Computed values

We ran DFT (PBEsol) on AlBiO3 (P6_3/mmc, no. 194) and found that its volume is 13 Å³/atom.